Calculated properties

| Crystal | Case | Theory | Remark | N_s↑ − N_s↓ in the atom's PAW sphere [electrons] | p-projected spin density integrated over the atomic PAW sphere [electrons] | d contribution to the atomic spin moment inside the PAW sphere [electrons] |
|---|---|---|---|---|---|---|
| a-InGaZnO4 cooled at a rate of 270 × 10¹² K/s | In atom (neighbours O at 2.05, 2.05, 2.13, 2.33 and 2.34 Å; nearest metal Zn at 2.91 Å; 7.47 Å from the defect) at an O vacancy holding one H (charge 0; as H on metal; the missing O was bonded to 1 In, 1 Ga and 1 Zn; nearest metals Zn at 1.4 Å, Ga at 2.0 Å, In at 3.0 Å, In at 3.2 Å and Ga at 3.3 Å) | HSE06 on r²SCAN geometries | a learned potential made the glass; it may ionize in a larger cell; this form is never the stable one in HSE06 | 0.004 | 0.001 | 0.000 |